LiH3As2O7 [C2/m] | r²SCAN shifted to the HSE06 gap | refractive index at 589 nm (at 13° from c) 1.66 | refractive index at 589 nm (along b) 1.67 | refractive index at 589 nm (at 13° from a) 1.69
RbGdTe₄ [P4/nbm] | r²SCAN+rVV10 shifted to the HSE06 gap | refractive index at 589 nm (across c) 4.46 | refractive index at 589 nm (along c) 2.53
NiCo2Mn3(PO4)6 [P1] | r²SCAN+U shifted to the HSE06 gap | refractive index at 589 nm (at 57° from b) 2.21 | refractive index at 589 nm (at 57° from a) 2.22 | refractive index at 589 nm (at 35° from b) 2.32
Sr₅Bi₂O₂ [P4/mmm] | r²SCAN shifted to the HSE06 gap + SOC | refractive index at 589 nm (across c) 2.98 | refractive index at 589 nm (along c) 3.01
Rb₂NpI₄Cl₂ [C2/m] | r²SCAN+rVV10 shifted to the HSE06 gap | refractive index at 589 nm (at 48° from c) 1.93 | refractive index at 589 nm (at 40° from a) 2.08 | refractive index at 589 nm (along b) 2.12
Rb₃La₂YO₆ [C2/m] | r²SCAN shifted to the HSE06 gap | refractive index at 589 nm (perpendicular to the ab plane) 1.82 | refractive index at 589 nm (along a) 1.90 | refractive index at 589 nm (along b) 1.90
Li₃IrO₄ [C2/m] | r²SCAN shifted to the HSE06 gap | refractive index at 589 nm (at 22° from a) 2.24 | refractive index at 589 nm (along b) 2.63 | refractive index at 589 nm (at 35° from c) 3.10
Na₂VF₆ [C2/m] | r²SCAN+U shifted to the HSE06 gap | refractive index at 589 nm (at 43° from a) 1.51 | refractive index at 589 nm (at 43° from c) 1.53 | refractive index at 589 nm (along b) 1.53
K₃Er₂TmO₆ [C2/m] | r²SCAN shifted to the HSE06 gap | refractive index at 589 nm (perpendicular to the ab plane) 1.78 | refractive index at 589 nm (along a) 1.85 | refractive index at 589 nm (along b) 1.85
K₂AuPO₄ [P2₁/m] | r²SCAN shifted to the HSE06 gap | refractive index at 589 nm (at 24° from a) 1.69 | refractive index at 589 nm (at 28° from c) 1.79 | refractive index at 589 nm (along b) 2.04
CsSn₃Br₇ [C2/m] | r²SCAN+rVV10 shifted to the HSE06 gap | refractive index at 589 nm (at 30° from c) 2.42 | refractive index at 589 nm (at 43° from a) 2.57 | refractive index at 589 nm (along b) 2.75
GaSnMoO₆ [P4₂nm] | r²SCAN+U shifted to the HSE06 gap | refractive index at 589 nm (across c) 2.40 | refractive index at 589 nm (along c) 2.53
Fr₂IF [P4/nmm] | r²SCAN shifted to the HSE06 gap + SOC | refractive index at 589 nm (across c) 1.75 | refractive index at 589 nm (along c) 1.74
Ho2Cu(SO4)2(TeO3)2 [P-1] | r²SCAN shifted to the HSE06 gap | refractive index at 589 nm (at 34° from c) 1.74 | refractive index at 589 nm (at 55° from b) 1.81 | refractive index at 589 nm (at 7° from a) 1.83
KPbCeCl6 [P-31c] | r²SCAN+U shifted to the HSE06 gap | refractive index at 589 nm (across c) 1.66 | refractive index at 589 nm (along c) 1.62
PbCdOS [P6₃mc] | r²SCAN shifted to the HSE06 gap | refractive index at 589 nm (across c) 2.79 | refractive index at 589 nm (along c) 2.67
Cs₂Na₃TlO₄ [P2₁/c] | r²SCAN shifted to the HSE06 gap | refractive index at 589 nm (at 26° from a) 1.94 | refractive index at 589 nm (along b) 1.94 | refractive index at 589 nm (at 47° from c) 1.97
AcVO₃ [Imma] | r²SCAN+U shifted to the HSE06 gap | refractive index at 589 nm (along a) 2.50 | refractive index at 589 nm (along b) 2.19 | refractive index at 589 nm (along c) 2.56
NaSb [P21/c] | r²SCAN+rVV10 shifted to the HSE06 gap | refractive index at 589 nm (at 5° from a) 3.88 | refractive index at 589 nm (along b) 3.91 | refractive index at 589 nm (nearly perpendicular to the ab plane) 4.02
C₁₅H₁₅NO₃S [P-1] | r²SCAN+rVV10 shifted to the HSE06 gap | refractive index at 589 nm (at 39° from c) 1.66 | refractive index at 589 nm (at 32° from b) 1.85 | refractive index at 589 nm (at 30° from a) 1.89
MgHSe [C2/m] | r²SCAN+rVV10 shifted to the HSE06 gap | refractive index at 589 nm (nearly perpendicular to the ab plane) 1.95 | refractive index at 589 nm (at 8° from a) 2.00 | refractive index at 589 nm (along b) 2.02
InF₂ [C2/m] | r²SCAN shifted to the HSE06 gap | refractive index at 589 nm (at 12° from c) 1.76 | refractive index at 589 nm (along b) 1.80 | refractive index at 589 nm (at 46° from a) 2.04
K2Cu2TiS4 [P42/mcm] | r²SCAN shifted to the HSE06 gap | refractive index at 589 nm (across c) 2.54 | refractive index at 589 nm (along c) 2.29
GeIrSe [P21] | r²SCAN shifted to the HSE06 gap | refractive index at 589 nm (at 30° from a) 4.38 | refractive index at 589 nm (at 54° from c) 4.62 | refractive index at 589 nm (along b) 4.70
BiMg₂RhO₆ [R3] | r²SCAN shifted to the HSE06 gap | refractive index at 589 nm (across c) 3.73 | refractive index at 589 nm (along c) 6.01
C₁₂H₈ClNO₅S [P-1] | r²SCAN+rVV10 shifted to the HSE06 gap | refractive index at 589 nm (at 17° from c) 1.64 | refractive index at 589 nm (at 16° from b) 1.89 | refractive index at 589 nm (at 26° from a) 2.02
Rb₃Bi₃ZrS₈ [R-3m] | r²SCAN+rVV10 shifted to the HSE06 gap | refractive index at 589 nm (across c) 3.13 | refractive index at 589 nm (along c) 2.54
Rb₅CoO₂Se [P4/mmm] | r²SCAN+rVV10 shifted to the HSE06 gap | refractive index at 589 nm (across c) 2.13 | refractive index at 589 nm (along c) 1.82
KNaHfS3 [C2/m] | r²SCAN shifted to the HSE06 gap | refractive index at 589 nm (perpendicular to the ab plane) 2.31 | refractive index at 589 nm (along a) 2.45 | refractive index at 589 nm (along b) 2.45
Li₇Co₃Mn₂O₁₂ [C2/m] | r²SCAN+U shifted to the HSE06 gap | refractive index at 589 nm (perpendicular to the ab plane) 2.17 | refractive index at 589 nm (along a) 2.36 | refractive index at 589 nm (along b) 2.36
Ca(H₂SO₄)₂(HSO₄)₂ [P-1] | r²SCAN+rVV10 shifted to the HSE06 gap | refractive index at 589 nm (at 49° from c) 1.50 | refractive index at 589 nm (at 8° from b) 1.55 | refractive index at 589 nm (at 36° from a) 1.57
CrTaO₄ [C2/m] | r²SCAN+U shifted to the HSE06 gap | refractive index at 589 nm (at 8° from a) 2.05 | refractive index at 589 nm (along b) 2.08 | refractive index at 589 nm (nearly perpendicular to the ab plane) 2.15